Computed values

crystal & symmetry & system & theory & remark & result & expt. \\
\hline
La on Ta's site in a stack of amorphous SiO2 between TaN(001) electrodes with 4.0 more O per nm² & - & in the electrode's outer plane at interface 1, at a site bonded to 5 N + 1 O, 8.0×10¹³ per cm² & HSE06 & one site in one model; includes another atom's leaving its site; a hybrid's energy for a metal is a doubtful reference; not checked against measurements & formation energy at the electrode's Fermi level (against double hcp La and bcc Ta) -2.67 eV & - \\
monoclinic ZrO$_{2}$, space group P21/c, with La on 3.12% and V on 3.12% of cation sites & - & zero pressure, one Zr$_{30}$LaVO$_{64}$ SQS & r2SCAN+rVV10 & - & Z*(La), mean 4.33 e; Z*(Zr), mean 5.33 e; Z*(V), mean 5.61 e; Z*(O), mean -2.65 e & - \\
reaction CuH* + H* → Cu* + H2* on Al/Cu-terminated η2-CuAl(001) (axes b < c < a) & - & - & harmonic transition-state theory on RPBE//rev-vdW-DF2 & the saddle is only one stage's, and another may be higher; DFT didn't follow the whole path & log10(k$_{rev}$/s⁻¹) at 300 °C, per site at unit coverages 9.8 & - \\
TiB2 & P6/mmm & Ge migration by the interstitial mechanism & RPBE on r2SCAN geometries & not checked against measurements; may not be converged with the cell's size & dissolution energy of Ge at the rate-limiting saddle point (reference: bulk germanium) 13.00 eV & - \\
gas-phase dissociative ionization e⁻ + CoCp(CO)(NMe3) → CoCp(NMe3) + CO⁺ + 2 e⁻ & - & - & PBE0-D3(BJ)//ωB97X-D3(BJ) & not checked against measurements; the double hybrid and the other functionals disagree; a ground state's spin is unsure & 0 K thermochemical threshold energy 15.30 eV & - \\
the intermediate in the aqueous oxidation of the Si-Si bond of SiH2(SiH3)-SiH3 (a cluster model of silicon) by H2O2 & - & 2 further explicit waters, etchant at 1 mol/L, multistep oxidation; at this point: with the bond whole & B3LYP-D4/C-PCM & - & length of the Si–Si bond to the leaving group 2.355 Å & - \\
amorphous multicomponent oxide with In, Ga and Zn cations in a mole ratio of 3:1:1 & - & O atom (neighbours In at 1.99 Å (which has 4 O), In at 2.12 Å (5 O), In at 2.13 Å (6 O)), quenched, defect-free, sample ID 6, 1 eV broadening applied, energy calibrant: measured ZnO peak & r2SCAN with a full core hole & such values missed their lab check; a learned potential made the glass & oxygen K-edge XAS onset (0.25 Mb cross-section threshold) 531.15 eV; intensity-weighted mean energy of the O K-edge absorption (528–548 eV) 538.39 eV; energy of the 1st of 3 peaks in the oxygen K-edge X-ray absorption spectrum 533.8 eV; energy position of oxygen K-edge XANES peak 2 of 3 537.9 eV; position of the 3rd of 3 oxygen K-edge X-ray absorption peaks 545.4 eV & - \\
clean c(4×4)β-reconstructed AlAs(001) surface & - & reaction AsH3(g) → AsH2* + H* (dissociative adsorption) at the two atoms of one dimer (bare As and bare As), central dimer of the block, 1.28 nm² supercell & r2SCAN+rVV10 & not checked against measurements; other bonds change too & reaction energy relative to the separated reactants 0.90 eV & - \\
HF$_{2}$⁻ attack on a Sn(OH)F$_{2}$-OSn(OH)$_{3}$ cluster representing SnO$_{2}$ with Sn–O bond rupture in aqueous medium & - & pathway with the entering group first bound to the metal, at 1 M etchant with 3 more explicit waters & ωB97M-V/SMD//B3LYP-D4 & this method missed its lab check; includes the metal's uptake of water; the metal may hold too few waters; forms with a further bridge, which can be much lower, were left out & electronic energy of the post-reaction complex with respect to the separated reactants -262.1 kJ mol⁻¹ & - \\
bare cubic TaN(100), distorted & - & etch step CH3F(g) → CH3 (on 1 Ta) + F (on 1 Ta) (CH3F breaking its C-F bond), 1.54 nm² surface cell & RPBE//r2SCAN+rVV10 & not checked against measurements; its electronic state is in doubt; the ideal slab's distortion is peculiar to this cell & adsorption energy before reaction (negative if bound) 0.40 eV; reaction energy from the separated reactants to the product -2.33 eV & - \\
hydroxylated monoclinic HfO2(-111), with 2.3 terminal OH and 2.3 bridging OH per nm² & - & band of the bend of OH bonded to two Hf (the 2nd highest in wavenumber of 7 such; one mode per cell) at the reacting site before the step O-H* + O-Hf(OH)3* → (O)2Hf(OH)2* + H2O (earlier: HfCl4 binds at O-H and loses Cl as HCl, then H2O replaces the grafted group's Cl with OH, releasing HCl (three times)), 1.3 nm² cell & r2SCAN+rVV10 & not checked against measurements & I$_{IR}$ per cell (E ⊥ surface) 23 km/mol & - \\
a-HfAl$_{2}$O$_{5}$ & - & one N2 molecule, at one cell's bottleneck, in a ring of 3 Al, 2 Hf and 5 O atoms, centred 1.62 Å from the nearest atom of the undisturbed glass, closest contact N to O 2.20 Å & rev-vdW-DF2 on r2SCAN+rVV10 geometries & not checked against measurements; a learned potential made the glass; bonds of the glass change; for the intact gas, which may also react with the glass & activation energy for permeation, from the gas phase to the top of the easiest path through the glass 4.57 eV; energy barrier for diffusion along the easiest path through the glass (highest point minus lowest-energy site) 3.68 eV & - \\
fourth transition state in the aqueous cleavage of the Si-O bond of SiF$_{3}$-OSiH$_{3}$ (a cluster model of SiO$_{2}$) by H$_{3}$PO$_{4}$ & - & 4 further explicit waters, etchant at 1 mol/L, associative path; at this point: H transfer & B3LYP-D4/C-PCM & - & Si–O_LG distance (LG: leaving group) 1.910 Å; magnitude of the imaginary vibrational frequency 509 cm-1 & - \\
GaN(0001) with an overlayer of HfO$_{2}$ & - & O atom (bonded to 1 Ga at 1.97 Å and 2 Hf at 2.05 to 2.11 Å; 2.3 Å from the defect's centre; 1.0 Å into the amorphous HfO2 from the interface at the Ga face (0001) of GaN) at an O vacancy (charge +2; 2.5 Å into the amorphous HfO2 from the interface at the Ga face (0001) of GaN) in a stack & HSE06 ΔSCF & atoms' shifts narrowly missed their lab check; one small model of the interface & oxygen 1s binding energy minus its average over the interior of the amorphous HfO$_{2}$ lacking the defect 0.85 eV & - \\
Pt & Fm-3m & (501) surface, unreconstructed, vicinal to (100) & LDA on rescaled PBEsol geometries & not checked against measurements & surface energy σ 2.5 J m-2 & Pt (Fm-3m): mean surface energy = 2.28 J/m² (at the melting point) \\
bare RuO2(110) & - & ordered monolayer of the carboxylic acid C9H18O2 (R-COOH → RCOO* + H*, R = octyl, H* on a surface anion), 3.4 molecules per nm², 2 per cell & rev-vdW-DF2 & not checked against measurements; r2SCAN+rVV10's magnetism here may be an artefact; without spin, though the layer may be magnetic & monolayer formation energy per molecule from the uncoated substrate and the vapor (negative values favorable) -2.92 eV; monolayer formation energy per unit area from the uncoated surface and the gas (negative if favourable) -9.9 eV/nm² & - \\
amorphous SiO2 with 4.1 OH per nm² & - & band of the Si-O stretch of OH bonded to Si (mixed with the bend of OH bonded to Si; motion of the slab's own bonds; the higher in wavenumber of 2 such; one mode per cell) at the reacting site before the step O-H* + Si(nPr)(OMe)3 → O-Si(OMe)3* + C3H8, 1.5 nm² cell & r2SCAN+rVV10 & such values missed their lab check in r2SCAN+rVV10; one small patch, and a learned potential made the glass & harmonic frequency 1063 cm-1 & - \\
gaseous Mo(iPrCp) & - & name: (isopropylcyclopentadienyl)molybdenum & ωB97M-V//ωB97X-D3(BJ) & - & EA_ad 0.97 eV & - \\
Ta(110) clean surface & - & reaction Et* → CH2=CH2* + H* (ligand's decomposition on a metal; following C2H6 → Et* + H), 1.23 nm² surface cell & transition-state theory on RPBE//r2SCAN+rVV10 & - & log10 of the rate constant in s⁻¹ at 100 °C 10.3; log10 of the rate constant in s⁻¹ at 200 °C 10.9; log10 of the rate constant in s⁻¹ at 300 °C 11.3; log10 of the rate constant in s⁻¹ at 400 °C 11.6 & - \\
RuSi & Pm$\bar{3}$m, no. 221 & sheared along [100] on (001), cell otherwise free to relax & RPBE & past the first instability in r2SCAN & shear force per unit deformed area at 14% shear strain 12.2 GPa; shear force per unit deformed area at 17.5% shear strain 15.4 GPa; shear force per unit deformed area at 21% shear strain 18.0 GPa; shear force per unit deformed area at 24.5% shear strain 20.1 GPa; shear force per unit deformed area at 28% shear strain 21.6 GPa; shear force per unit deformed area at 31.5% shear strain 22.0 GPa & - \\
clean Ru(0001) surface & - & band of the rock of CH3 bonded to C (mixed with the twist of CH2 bonded to C and Zn; wag of CH2 bonded to C and Zn; the 4th highest in wavenumber of 4 such; 2 modes per cell) at the reacting site after the step ZnEt2 → ZnEt* + Et*, cell area 1.0 nm² & PBEsol & not checked against measurements; the product may have lower forms & I$_{IR}$ per cell (E ⊥ surface) 1.4 km/mol & - \\
nitrogen substituting for oxygen in amorphous gallium zinc oxide with Ga:Zn = 5:1 & - & site-averaged & HISS & a learned potential made the glass; not checked against measurements, and a related check on crystals missed & reaction energy ΔE for V_O (charge 0) + ½N$_{2}$ → filled site (charge -1) with E$_{F}$ at the conduction band minimum (negative if favourable) -1.21 eV & - \\
amorphous In-Ga-Zn oxide (In:Ga:Zn = 2:3:1) & - & O atom (bonded to 2 In, 1 Ga and 1 Zn at 1.93 to 2.19 Å), defect-free, quenched sample 3 & HSE06 on r2SCAN geometries & such values missed their lab check; a learned potential made the glass & ¹⁷O QCC (C_Q) -2.60 MHz & - \\
clean Si(001)-2×1, with its top two layers of Ge & - & gain peak (mostly the Ge-H stretch of GeH bonded to three Ge) in the infrared difference spectrum (after less before, reacting groups only, field normal to the surface, 20 cm-1 line width) of the step AsH3(g) → AsH2* + H* (at the two atoms of one dimer (bare Ge and bare Ge)), cell area 2.4 nm² & r2SCAN+rVV10 & not checked against measurements; the product may have lower forms & IR intensity gained per cell (single-line equivalent at equal height) 18 km/mol & - \\